DFT results

Task: estimate the transition-state theory on RPBE with r2SCAN+rVV10's prefactor result for a single Cl adatom on the Ag(110) surface (remark: the same calculation in r2SCAN+rVV10 missed its lab check on barriers; only a scale, as the barrier is under 3 kT).
Answer: rate per path of hopping in the second easiest direction (400 °C) 1.4e+10 s⁻¹

Q: What does transition-state theory on RPBE with r2SCAN+rVV10's prefactor give for a single Fe adatom on W(100) (remark: the same calculation in r2SCAN+rVV10 missed its lab check on barriers)?
A: The rate per path of hopping in the second easiest direction (25 °C) is 2.3e-06 s⁻¹, the rate per path of hopping in the second easiest direction (100 °C) is 0.011 s⁻¹, the rate per path of hopping in the second easiest direction (250 °C) is 170 s⁻¹ and the rate per path of hopping in the second easiest direction (400 °C) is 35000 s⁻¹.

Task: estimate the transition-state theory on r2SCAN+rVV10 result for a single Hf adatom on the Mo(211) surface (remark: this method missed its lab check on barriers; the slab's magnetism may be an artefact).
Answer: rate per path of hopping in the second easiest direction (25 °C) 4.7e-33 s⁻¹, rate per path of hopping in the second easiest direction (100 °C) 4.8e-24 s⁻¹, rate per path of hopping in the second easiest direction (250 °C) 8.9e-14 s⁻¹ and rate per path of hopping in the second easiest direction (400 °C) 4.4e-08 s⁻¹